When monoclinic RuPdSi2 (P21/m) ((001) biaxial strain, ε = +1%) is calculated with GGA-PBE, the strain energy per atom is 2.516 meV atom⁻¹ and the mean biaxial stress (tension positive) is 2.868 GPa. We ran MACE-MPA-0+D3(BJ) (machine-learned potential) on tetragonal Cd3SiO5 (P4/nmm) ((001) biaxial strain, ε = +0.5%) and found that its strain energy per atom is 0.250 meV atom⁻¹ and its mean biaxial stress (tension positive) is 0.593 GPa.